We ran DFT (r2SCAN) on Mn3Pd4Pt (Cmmm, #65) and found that its ρλ figure of merit along the worst transport axis is 16.2 ×10⁻¹⁶ Ω m² and its degree of transport spin polarisation is 19 %. When Sn4As3Se (Cmmm) is calculated with r²SCAN+rVV10, the ρλ figure of merit along the worst transport axis is 12.6 ×10⁻¹⁶ Ω m². When La2Zn3Al5 (Ibam) is calculated with DFT (r2SCAN), the ρλ figure of merit along the worst transport axis is 39.3 ×10⁻¹⁶ Ω m². We ran DFT (r2SCAN) on RhSi3Sr (I4mm, #107) and found that its ρλ figure of merit along the worst transport axis is 19.0 ×10⁻¹⁶ Ω m². When Ag7Au3In2 (Cmmm, #65) is calculated with DFT (r2SCAN), the ρλ figure of merit along the worst transport axis is 12.5 ×10⁻¹⁶ Ω m². When Pt11Zr9 (I4/m, #87) is calculated with DFT (r2SCAN), the ρλ figure of merit along the worst transport axis is 26.0 ×10⁻¹⁶ Ω m². We ran DFT (r2SCAN) on ordered ScPtGa1.5Al0.5 (Cm, #8) and found that its ρλ figure of merit along the worst transport axis is 24.8 ×10⁻¹⁶ Ω m². We ran r²SCAN+rVV10 on GeLaORu (P4/nmm, #129) and found that its ρλ figure of merit along the worst transport axis is 585 ×10⁻¹⁶ Ω m². When Ga2NiZn8 (C2/m, #12) is calculated with DFT (r2SCAN), the ρλ figure of merit along the worst transport axis is 21.1 ×10⁻¹⁶ Ω m². When HfMg3Pt12 (P4/mmm, #123) is calculated with DFT (r2SCAN), the ρλ figure of merit along the worst transport axis is 15.6 ×10⁻¹⁶ Ω m². When In2Nb6Ti (C2/m, #12) is calculated with DFT (r2SCAN), the ρλ figure of merit along the worst transport axis is 28.5 ×10⁻¹⁶ Ω m². When CaP2Pd3 (C2/m, #12) is calculated with DFT (r2SCAN), the ρλ figure of merit along the worst transport axis is 21.4 ×10⁻¹⁶ Ω m². When ordered Sr0.5Ca0.5MgIn (P-3m1, #164) is calculated with DFT (r2SCAN), the ρλ figure of merit along the worst transport axis is 25.0 ×10⁻¹⁶ Ω m². We ran DFT (r2SCAN) on C3Nb2Sb3Zr4 (C2/c, #15) and found that its ρλ figure of merit along the worst transport axis is 24.3 ×10⁻¹⁶ Ω m². When LaNi2Zn4 (P4_2/mnm, #136) is calculated with DFT (r2SCAN), the ρλ figure of merit along the worst transport axis is 17.1 ×10⁻¹⁶ Ω m². When CuSc2Sn6 (Cmmm, #65) is calculated with DFT (r2SCAN), the ρλ figure of merit along the worst transport axis is 38.2 ×10⁻¹⁶ Ω m².